Calculated properties

Task: estimate the MACE-MPA-0 (machine-learned potential) result for ordered ScAs₀.₂₅P₀.₂₅Sb₀.₅ in P4/mmm, no. 123.
Answer: energy of mixing from Sc2AsSb and Sc2PSb in the P4/mmm structure 2.140 meV/atom